DFT results

r2SCAN+U run on Cu3Fe4V6O24 (P-1) finished: magnetization M = 0.00 Bohr magnetons per atom